## Mn-Fe-Co-Ga compound MnFeCoGa (#216), neutral Fe-on-Co antisite defect, supercell size: 32 atoms, reference: pure elements
MACE-MPA-0 (machine-learned potential) results
E_form: 0.3 eV

## rock-salt lead(II) selenide (#225), neutral missing Se atom, Pb-rich environment, 32 atoms per supercell
AM05 results
remark: doubtful: it includes the strain energy of another functional's geometry
E_form: 1.2 eV

## hexagonal gallium(III) nitride, neutral N interstitial, N-rich environment, 36 atoms per supercell
DFT-PBEsol results
E_form: 4.6 eV

## AuCoAs2 (P-3m1), neutral Au-on-Co antisite, 36-atom cell, from the pure elements
PET-OMat-S (machine-learned potential) results
E_form: 1.4 eV

## In4PAs3 (#156), neutral In-on-As antisite defect (site 1 of 3), supercell size: 32 atoms, reference: pure elements
DFT-PBE results
E_form: 1.8 eV

## InAlPSb (#160), neutral missing P atom, supercell size: 28 atoms, reference: pure elements
DFT-PBEsol results
E_form: 2.7 eV

## Sc3AlN4 (scandium aluminum nitride) (#12), neutral Al-on-Sc antisite defect (site 2 of 2), supercell size: 32 atoms, reference: pure elements
DFT (LDA) results
remark: doubtful: it includes the strain energy of another functional's geometry
E_form: 2.3 eV

## SnGe9 (tin germanide) (#8), neutral missing Ge atom (site 8 of 9), Sn-rich environment, 30 atoms per supercell
DFT-r2SCAN results
E_form: 2.8 eV

## Ti2SnN3Br (P4/mmm), neutral N vacancy (5-fold site), 28-atom cell, from the pure elements
PET-MAD-S 1.6 (machine-learned potential) results
E_form: 2.9 eV

## In3GaPAs3 (#160), neutral As-on-P antisite defect, supercell size: 32 atoms, reference: pure elements
DFT-PBE results
E_form: -0.2 eV

## Ir-Co-Cu-Al compound IrCoCu2Al4 (#35), neutral missing Co atom, supercell size: 32 atoms, reference: pure elements
DFT-r2SCAN results
E_form: 2.0 eV

## Si6C5Ge (#1), neutral C-on-Si antisite defect (site 3 of 6), supercell size: 36 atoms, reference: pure elements
PET-OMat-S (machine-learned potential) results
E_form: 3.1 eV

## MgZn7O8 (Pm), neutral O vacancy (site 4 of 8), 32-atom cell, from the pure elements
PBE+D4 results
remark: doubtful: it includes the strain energy of another functional's geometry
E_form: 4.1 eV

## NiSbSe (P213), neutral Ni-on-Se antisite, 24-atom cell, from the pure elements
PET-OMat-S (machine-learned potential) results
E_form: 1.7 eV

## NbWS3Se (#156), neutral S-on-W antisite defect, supercell size: 24 atoms, reference: pure elements
PBE+D3(BJ) results
E_form: 5.3 eV

## InAlO3 (R32), neutral O vacancy (2-fold site), 40-atom cell, from the pure elements
SevenNet-0 (machine-learned potential) results
E_form: 4.7 eV

## MgZnO2 (magnesium zinc oxide) (#156), neutral missing O atom (next to 4 Mg), supercell size: 32 atoms, reference: pure elements
PW91 results
remark: doubtful: it includes the strain energy of another functional's geometry
E_form: 6.1 eV

## GeSi5N8 (I-4), neutral N vacancy (next to 3 Si), 28-atom cell, from the pure elements
MACE-MPA-0 (machine-learned potential) results
E_form: 4.3 eV

## ZrGe3O8 (#47), neutral missing Ge atom (site 3 of 3), supercell size: 36 atoms, reference: pure elements
DFT-PBE results
remark: doubtful: it includes the strain energy of another functional's geometry
E_form: 10.1 eV

## Pt8Ge3Si5 (#8), neutral Ge-on-Pt antisite defect (site 5 of 6), supercell size: 32 atoms, reference: pure elements
DFT-r2SCAN results
E_form: 3.3 eV

## ZrTiC2 (zirconium titanium carbide) (#123), neutral missing C atom (next to 2 Ti and 4 Zr), supercell size: 32 atoms, reference: pure elements
DFT-PBE results
E_form: 0.8 eV

## MoAs (molybdenum monoarsenide) (#194), neutral interstitial N, Mo-rich environment, 32 atoms per supercell
DFT-PBE results
remark: doubtful: it includes the strain energy of another functional's geometry
E_form: 2.1 eV

## Mg2CdZnO4 (magnesium cadmium zinc oxide) (#99), neutral missing Zn atom, supercell size: 32 atoms, reference: pure elements
PBEsol+D3(BJ) results
remark: doubtful: it includes the strain energy of another functional's geometry
E_form: 4.4 eV

## CsRb3H4 (cesium rubidium hydride) (#221), neutral Cs-on-Rb antisite defect, supercell size: 32 atoms, reference: pure elements
PBE+D4 results
remark: doubtful: it includes the strain energy of another functional's geometry
E_form: -0.1 eV

## TiNbCN (R3m), neutral Nb vacancy, 28-atom cell, from the pure elements
DFT-PBEsol results
E_form: 3.8 eV

## Li-Ca compound Li2Ca (#227), neutral missing Li atom, Li-rich environment, 24 atoms per supercell
DFT-PBEsol results
E_form: 0.7 eV

## In3Ga2P3Sb2 (#8), neutral P-on-Ga antisite defect (site 2 of 2), supercell size: 30 atoms, reference: pure elements
revPBE results
remark: doubtful: it includes the strain energy of another functional's geometry
E_form: 2.1 eV

## zinc-blende aluminum arsenide (#216), neutral interstitial Li, As-rich environment, 32 atoms per supercell
DFT-PBE results
E_form: 0.5 eV

## GeSi2C2Sn (#156), neutral missing C atom (next to 4 Si), supercell size: 24 atoms, reference: pure elements
DFT-PBEsol results
E_form: -0.7 eV

## cubic tricobalt tetraoxide, neutral missing Co atom (6-fold site), O-rich environment, 28 atoms per supercell
DFT-PBEsol results
remark: not the ground state
E_form: -0.5 eV

## InB5Al2N8 (I-4m2), neutral Al-on-B antisite (4-fold site), 32-atom cell, from the pure elements
DFT-r2SCAN results
E_form: -1.6 eV

## SnGe7SSe7 (#6), neutral Ge interstitial, supercell size: 32 atoms, reference: pure elements
rVV10 results
E_form: 1.6 eV